- CuAu-I-type MnPt: revTPSS (remark: in its own antiferromagnetic order) magnetic moment per atom 0.00 μB per atom
- chalcopyrite P2SiZn in I-42d: vdW-DF-cx ΔHf -0.31 eV/atom; vs experiment: formation enthalpy = -123.9 kJ/mol
- Ba2SmInTe5 in Cmc21: optB88-vdW (remark: 4f levels left out) calculated band gap 0.57 eV
- cubic AlSb: r2SCAN+rVV10 ΔHf -0.24 eV/atom; vs experiment: formation enthalpy = -50.4 kJ/mol, or -0.261 eV/atom (298 K)